First-principles data

Within PBEsol on rescaled r²SCAN geometries, Bᵢ migration in Hf (hafnium) (P6₃/mmc) (remark: the same calculation in r2SCAN missed its lab check on diffusivities) is found to have an E_m (3D diffusion, without ZPE) of 1.99 eV and a 3D diffusion barrier with r2SCAN zero-point correction of 1.95 eV.
Within r²SCAN with HSE06 band edges, Re incorporated on the Al sublattice in GaAl₃P₄ (P4̄3m) (ordered compound, μ_i set to the pure elements) (remark: not checked against measurements) is found to have a defect formation energy with E_F halfway between the VBM and CBM of 3.31 eV and an equilibrium charge state for a mid-gap Fermi level of 0.00 e.
Within rev-vdW-DF2, the band of the O-H stretch of OH bonded to Hf (the 2nd highest in wavenumber of 3 such; one mode per cell) at the reacting site before the step Hf-O-H* + Ti(OMe)4 → Hf-O-Ti(OMe)3* + MeOH (earlier: HfCl4 binds at O-H and loses Cl as HCl, then H2O replaces the grafted group's Cl with OH, releasing HCl (three times)) on α-cristobalite SiO₂(101) surface with 4.9 single silanol groups per nm² (1.6 nm² surface cell) (remark: not checked against measurements) is found to have a per-cell infrared absorption intensity for light polarized normal to the surface of 0.9 km/mol.
Interstitial Li at the P core of the Lomer edge dislocation in GaP (gallium phosphide) (F4̄3m) (Burgers vector 1/2⟨110⟩, line along ⟨110⟩, glide plane (001), core structure: 5/7 ring, one defect per 15.4 Å of line) was studied in HSE06 on r²SCAN geometries (remark: the same calculation in r2SCAN missed its lab check in Si; may be much too strong, as the cell's other dislocations add to the shear; the core shifts or is rebuilt, so it depends on the defects' spacing; includes the potential of a charged line, which depends on the cell; the crystal between the cell's cores is strongly sheared), where its dislocation binding energy of the defect with charge +1, positive if attractive equals -0.08 eV.